{"formula": "B1 ZnO", "case": "(111) in-plane biaxial strain of +2%, no out-of-plane cell relaxation", "xc": "GW (G0W0 from LDA)", "calculated bandgap energy [eV]": 1.99, "experiment": "unstrained ZnO (wurtzite, P63mc): band gap 3.37 eV (bulk)"}
{"formula": "ordered Sn0.5Ge0.5O2", "sg": "Cmmm", "xc": "PBE0@PBE", "calculated bandgap energy [eV]": 3.51}
{"formula": "diamond cubic Si", "sg": "Fd-3m", "xc": "TPSS", "calculated bandgap energy [eV]": 0.74, "experiment": "band gap 1.11 eV (diamond, 298 K)"}
{"formula": "GeSi2O6", "sg": "C2", "case": "uniaxial strain ε = -1.6% along [001]", "xc": "HSE06@PBE", "calculated bandgap energy [eV]": 6.50}